| crystal | case | method | remark | detachment energy of nitrogen as a free atom when the Fermi level lies at midgap of amorphous HfO$_{2}$ [eV] |
|---|---|---|---|---|
| O vacancy with added N near the amorphous HfO$_{2}$/amorphous SiO$_{2}$ interface | 5.5 Å deep in a-HfO$_{2}$, measured from interface 1 | HSE06 | one site in one model; a lower structure may be missing; not checked against measurements | 3.76 |